Calculated properties

Crystal; System; Theory; Remark; Result
amorphous Ga-Zn-O with Ga:Zn = 1:1; "Zn atom (bonded to 4 O; 3.66 Å from the defect) at an O vacancy holding one H (charge +1; as H on metal; the missing O was bonded to 1 Ga and 3 Zn; nearest metals Ga at 1.9 Å, Zn at 2.1 Å, Zn at 2.7 Å, Ga at 2.8 Å and Zn at 3.1 Å)"; r²SCAN; "such values missed their lab check; a learned potential made the glass; the sign means little, as η is near 1"; "zinc-67 quadrupolar coupling C_Q 14.7 MHz; asymmetry parameter η of the electric field gradient tensor 0.91"
amorphous Ga-Zn-O with Ga:Zn = 1:5; Zn atom (bonded to 4 O at 1.91 to 2.30 Å), undefected host, quenched structure no. 7; LAK on r²SCAN geometries; "such values missed their lab check; a learned potential made the glass"; zinc-67 quadrupolar coupling C_Q 27.9 MHz
amorphous In-Zn-O with In:Zn = 1:5; "Zn atom (bonded to 4 O; 3.21 Å from the defect) at an O vacancy (charge 0; the missing O was bonded to 4 Zn; nearest metals Zn at 1.7 Å, Zn at 1.8 Å, Zn at 1.9 Å, Zn at 2.1 Å and Zn at 3.2 Å)"; LAK on r²SCAN geometries; "such values missed their lab check; a learned potential made the glass; it may ionize in a larger cell"; zinc-67 quadrupolar coupling C_Q -14.0 MHz
non-crystalline In–Ga–Zn oxide with [In]:[Ga]:[Zn] = 5:1:6; "Zn atom (bonded to 5 O; 3.32 Å from the defect) at interstitial H (charge -1; as H on metal; nearest metals Zn at 1.7 Å, In at 1.9 Å, Zn at 2.2 Å, Zn at 3.3 Å and Zn at 3.3 Å)"; HSE06 on r²SCAN geometries; "such values missed their lab check; a learned potential made the glass; usually not the lowest form at this charge"; zinc-67 quadrupolar coupling C_Q -26.1 MHz
amorphous In-Zn-O with In:Zn = 1:3; "Zn atom (bonded to 4 O; to 5 O without the defect; 2.47 Å from the defect) at an O vacancy (charge +2; the missing O was bonded to 2 In and 2 Zn; nearest metals In at 2.4 Å, In at 2.5 Å, Zn at 2.5 Å, Zn at 2.9 Å and Zn at 2.9 Å)"; r²SCAN; "such values missed their lab check; a learned potential made the glass; the sign means little, as η is near 1"; "zinc-67 quadrupolar coupling C_Q 12.1 MHz; asymmetry parameter η of the electric field gradient tensor 0.94"
amorphous Ga-Zn oxide (Ga:Zn = 1:2); "Zn atom (bonded to 4 O; 2.55 Å from the defect) at interstitial H (charge +1; as a hydroxyl; nearest metals Zn at 2.3 Å, Zn at 2.4 Å, Ga at 2.5 Å, Zn at 2.5 Å and Zn at 2.5 Å)"; r²SCAN; "such values missed their lab check; a learned potential made the glass; the sign means little, as η is near 1"; "zinc-67 quadrupolar coupling C_Q 15.5 MHz; asymmetry parameter η of the electric field gradient tensor 0.93"
amorphous In-Zn-O with In:Zn = 1:2; "Zn atom (bonded to 5 O; to 6 O without the defect; 2.30 Å from the defect) at an O vacancy holding one H (charge -1; as H on metal; the missing O was bonded to 4 Zn; nearest metals Zn at 1.7 Å, Zn at 1.8 Å, Zn at 2.3 Å, Zn at 3.2 Å and Zn at 3.4 Å)"; HSE06 on r²SCAN geometries; "such values missed their lab check; a learned potential made the glass; it may ionize in a larger cell; metals trap two of the electrons, and in HSE06 such forms are almost never as stable as charge +1; includes a lasting rearrangement of the glass"; zinc-67 quadrupolar coupling C_Q -22.4 MHz
non-crystalline In–Ga–Zn oxide with [In]:[Ga]:[Zn] = 2:1:3; "Zn atom (bonded to 4 O; 3.57 Å from the defect) at an O vacancy (charge 0; the missing O was bonded to 2 In and 2 Zn; nearest metals Zn at 1.4 Å, In at 1.8 Å, Zn at 1.9 Å, In at 2.5 Å and In at 3.5 Å)"; HSE06 on r²SCAN geometries; "such values missed their lab check; a learned potential made the glass"; zinc-67 quadrupolar coupling C_Q -19.4 MHz
amorphous In-Ga-Zn oxide (In:Ga:Zn = 1:3:6); Zn atom (bonded to 4 O at 1.95 to 2.01 Å), defect-free, quenched sample 6; LAK on r²SCAN geometries; "such values missed their lab check; a learned potential made the glass"; zinc-67 quadrupolar coupling C_Q -10.3 MHz
amorphous Ga-Zn-O with Ga:Zn = 2:1; "Zn atom (bonded to 4 O; 2.50 Å from the defect) at interstitial H (charge -1; as a hydroxyl; nearest metals Ga at 2.5 Å, Zn at 2.5 Å, Zn at 2.5 Å, Ga at 3.0 Å and Ga at 3.0 Å)"; LAK on r²SCAN geometries; "such values missed their lab check; a learned potential made the glass; metals trap two of the electrons; includes a lasting rearrangement of the glass"; zinc-67 quadrupolar coupling C_Q -21.6 MHz
amorphous In-Ga-Zn oxide (In:Ga:Zn = 1:1:2); "Zn atom (bonded to 4 O; 3.60 Å from the defect) at interstitial H (charge +1; as a hydroxyl; nearest metals Zn at 2.4 Å, Zn at 2.6 Å, Ga at 2.6 Å, In at 2.8 Å and Ga at 2.8 Å)"; LAK on r²SCAN geometries; "such values missed their lab check; a learned potential made the glass"; zinc-67 quadrupolar coupling C_Q 23.1 MHz